First-principles data

Within r2SCAN meta-GGA, the nitrogen–fluorine complex (NO–FO) in ZnO (charge 0, Cs symmetry, local vibrational mode: the 4th highest of 4, mostly of atoms other than the defect's N and F, in a phonon gap) (remark: its lab check passed, but had no case like this) is found to have a harmonic vibrational frequency of 279 1/cm.

Within GGA-PBEsol, the band of the antisymmetric C-H stretch of CH3 bonded to Si (mixed with the antisymmetric C-H stretch of CH3 bonded to N; 5 modes per cell) at the reacting site after the step O-H* + SiMe2(NMe2)2 → O-SiMe2(NMe2)* + HNMe2 on hydroxylated monoclinic HfO2(-111), with 2.3 terminal OH and 2.3 bridging OH per nm² (1.3 nm² cell) (remark: such values missed their lab check in r2SCAN+rVV10; the product may have lower forms) is found to have a harmonic vibrational frequency (intensity-weighted average) of 3019 1/cm.

Within rev-vdW-DF2, the band of the Si-Cl stretch of Cl bonded to Si (mixed with the motion of the slab's own bonds; one mode per cell) at the reacting site before the step Cl* + H* → HCl(g) (at the two atoms of one dimer (Si-Cl and Si-H)) on otherwise pristine 2×1-reconstructed silicon (001) surface (cell area 2.4 nm²) is found to have a harmonic frequency of 496 1/cm.

The band of the bend of OH bonded to Si (the highest in wavenumber of 3 such; one mode per cell) at the reacting site before the step O-H* + SiH3(NiPr2) → O-SiH3* + HNiPr2 on amorphous SiO2 with 4.1 OH per nm² (1.5 nm² cell) was studied in rev-vdW-DF2 (remark: such values missed their lab check in r2SCAN+rVV10; one small patch, and a learned potential made the glass), where its harmonic frequency equals 1070 1/cm.

Within rev-vdW-DF2, the band of the torsion of NH2 bonded to Al (mixed with the wag of NH2 bonded to Al; the lower in wavenumber of 2 such; one mode per cell) on AlN(0001), with NH2 on three in four of the top Al atoms and NH3 on the rest (1.0 nm² cell) (remark: the slab has an unscreened polarization field) is found to have a harmonic frequency of 541 1/cm.

Sr on Hf's site next to interstitial H in HfZrO4 [Pc] (polar orthorhombic phase, Hf and Zr in alternate (001) planes, charge -1, C1 symmetry, local vibrational mode: the highest of 2, mainly a stretch of O-H) was studied in RPBE at r2SCAN's lattice, where its harmonic vibrational frequency equals 3526 1/cm.

Within rev-vdW-DF2, the band of the Hf-Cl stretch of Cl bonded to Hf (one mode per cell) at the reacting site after the step HfCl4 → HfCl3* + Cl* on α-Al2O3(0001) surface without adsorbates (cell area 1.4 nm²) (remark: such values missed their lab check in r2SCAN+rVV10; the product may have lower forms; less sure, as it couples to atoms that were held) is found to have a harmonic frequency of 369 1/cm.

Within GGA-PBEsol, the band of the symmetric C-H stretch of CH3 bonded to N (4 modes per cell) at the reacting site after the step Hf(NMe2)4 → Hf(NMe2)3* + NMe2* on clean Ru(0001) surface (cell area 1.0 nm²) (remark: such values missed their lab check in r2SCAN+rVV10; the product may have lower forms) is found to have a harmonic vibrational frequency (intensity-weighted average) of 2839 1/cm.